First-principles data

r2SCAN+rVV10 run on bare Co(0001) surface, Si atom (in C3H9Si; bonded to 3 C, and to 3 Co of the surface) of the adsorbed product of the step SiHMe3 → SiMe3* + H*, adsorbate coverage of 1.19 per nm² (remark: the product may have lower forms) finished: Si-C bond distance = 1.90 angstrom, closest Si–Co contact distance to the surface = 2.56 angstrom, largest Si(adsorbate)–Co(surface) bond distance = 2.59 angstrom, vertical position with respect to the top non-H surface atom prior to adsorption = 2.2 angstrom